Simulation summary

WF on the Si-terminated tetragonal WSi2(112) surface at an initial F coverage of 14.5 atoms/nm², lateral cell area: 1.24 nm² by rev-vdW-DF2 (remark: the surface itself rearranges; the layer rearranges into a lower form than its reference; an adsorbed state may be short-lived; the layer has a lower arrangement that the search missed; may include a further rebuilding of the surface) -> smallest bond length between W of the adsorbate and Si of the surface 2.42 Å, shortest adsorbate-surface W-W bond length 3.19 Å, length of the W–F bond in the adsorbed state 1.84 Å